Simulation summary

GLLB-SC gives Mg2SeS (P-4m2) a conduction-band effective mass of 0.29 m_e.